First-principles data

PBEsol gives a (010)-oriented CdMnZnTe3 surface (Imm2) (film thickness 6.6 Å) a surface energy σ of 0.36 J/m^2.
PBE predicts that a (11-20)-oriented PtCoOSe surface (R3m) (film thickness 6.3 Å) has a mean nearest-neighbour distance of 1.997 Å, a film thickness (nucleus to nucleus) of 5.213 Å and a shortest interatomic distance of 1.805 Å.
rev-vdW-DF2 predicts that a two-dimensional crystal of CuSnO2 (P4mm) (1L) (remark: doubtful) has an electronic DOS in a window of about ±0.2 eV centered on the Fermi energy of 0.247 states/eV per atom.
HSE06 predicts that BaPb2Ti3O9 (P3m1) has a theoretical E_g of 3.83 eV.
HSE06@PBE predicts that a two-dimensional crystal of MoSeTe (P-3m1) (3-layer stack) (remark: doubtful) has an electron affinity of 4.10 eV.
r2SCAN predicts that P_S (site 5 of 5) in Zn6S5Se (P3m1) (1 out of 20) (remark: doubtful: the moment doesn't fit the electron count, so bands are partly filled on this k-mesh) has a total spin magnetic moment of the cell of 0.563 Bohr magnetons and a maximum atom-resolved spin moment of 0.170 Bohr magnetons.
PBEsol predicts that V_Te^{0} in BaPd2CTe (Pmm2) (30-atom supercell, referenced to the pure elements) has an E_form of 0.93 eV.
PBE predicts that a (001)-oriented rock-salt sodium hydride surface (film thickness 16.8 Å) has an IP of 4.20 eV.
r2SCAN gives a (0001)-oriented hexagonal tantalum disilicide surface (film thickness 6.6 Å) an electronic DOS in a window of about ±0.2 eV centered on the Fermi energy of 0.808 states/eV per atom.
r2SCAN predicts that tetragonal CsAuI3 perovskite (I4/mmm) (remark: doubtful: it includes the strain energy of another functional's geometry) has an E_f of -0.98 eV atom⁻¹.
LDA gives the (10-10) surface of wurtzite GaN (P63mc) (5.6 Å film) (remark: doubtful: it includes the strain energy of another functional's geometry) a surface energy σ of 1.67 J/m^2.
SCAN gives a (100)-oriented LiBeAs surface (P4/nmm) (film thickness 11.3 Å) (remark: doubtful: it includes the strain energy of another functional's geometry) a surface energy σ of 0.65 J/m^2.